According to MS2, K2TaNbO6 [Fm-3m] (remark: doubtful: it includes the strain energy of another functional's geometry) has a mixing energy relative to KTaO₃ and KNbO₃ in the Pm-3m structure of 0.200 meV atom⁻¹.